Simulation summary

When InAl3Sb4 [P3m1] is calculated with r2SCAN with spin-orbit coupling, the valence-band-edge spin splitting calculated with r²SCAN is 0.000 meV, the VBM k-linear spin-splitting strength (r2SCAN+SOC) is 0.00 eV Å, the relative weight of the Rashba component in the r2SCAN valence-band-edge spin texture is 0.00 %, the CBM spin splitting (r2SCAN) is 7 meV and the linear-in-k spin-splitting parameter of the conduction band edge from r²SCAN is 0.41 eV Å. When PbC2NH8I2Br [P1] is calculated with r2SCAN with spin-orbit coupling, the valence-band-edge spin splitting calculated with r²SCAN is 77 meV, the VBM k-linear spin-splitting strength (r2SCAN+SOC) is 1.01 eV Å, the relative weight of the Rashba component in the r2SCAN valence-band-edge spin texture is 67 %, the uniaxial share of the spin texture around the valence band maximum, calculated with r2SCAN is 81 % and the r²SCAN-calculated overall uniaxial share of spin polarisation at the valence band edge is 79 %.